Compound & Case & Theory & Remark & O 1s BE shift (initial state only) vs. mean O BE of the defect-free film [eV] & O 1s binding energy shift without final-state effects, relative to the same atom in the absence of the defect [eV] \\
\hline
amorphous In-Ga oxide (In:Ga = 1:5) & O atom (bonded to 3 Ga; 3.63 Å from the defect) at an O vacancy holding one H (charge -1; as H on metal; the missing O was bonded to 1 In and 2 Ga; nearest metals Ga at 1.8 Å, In at 2.1 Å, Ga at 2.1 Å, Ga at 3.4 Å and Ga at 3.6 Å) & r2SCAN & not checked against measurements; a learned potential made the glass; metals trap two of the electrons, and in HSE06 such forms are almost never as stable as charge +1; without the cell's charged background, about 0.2 eV higher per unit of positive charge; with the core hole its sign may differ & 0.34 & 0.07 \\
non-crystalline Ga-Zn oxide of metal composition Ga:Zn = 2:1 & O atom (bonded to 2 Ga and 1 Zn; 2.78 Å from the defect) at an O vacancy (charge 0; the missing O was bonded to 2 Ga and 1 Zn; nearest metals Ga at 1.5 Å, Ga at 1.7 Å, Zn at 2.6 Å, Zn at 3.2 Å and Ga at 3.6 Å) & r2SCAN & not checked against measurements; a learned potential made the glass; with the core hole its sign may differ & -0.01 & -0.04 \\
non-crystalline In-Zn oxide of metal composition In:Zn = 1:1 & O atom (bonded to 3 In and 1 Zn; 2.69 Å from the defect) at an O vacancy (charge 0; the missing O was bonded to 2 In and 2 Zn; nearest metals In at 1.7 Å, In at 2.0 Å, Zn at 2.1 Å, Zn at 2.5 Å and In at 3.6 Å) & r2SCAN & not checked against measurements; a learned potential made the glass; with the core hole its sign may differ & 0.43 & 0.24 \\
non-crystalline Ga-Zn oxide of metal composition Ga:Zn = 1:5 & O atom (neighbours Ga at 1.83 Å (which has 4 O), Zn at 1.92 Å (4 O), Zn at 2.03 Å (4 O), Zn at 2.14 Å (3 O); 2.46 Å from the defect) at an O vacancy (charge 0; the missing O was bonded to 1 Ga and 2 Zn; nearest metals Zn at 1.6 Å, Zn at 1.6 Å, Ga at 2.4 Å, Zn at 2.7 Å and Zn at 2.8 Å) & r2SCAN & not checked against measurements; a learned potential made the glass; with the core hole its sign may differ & 0.54 & 0.42 \\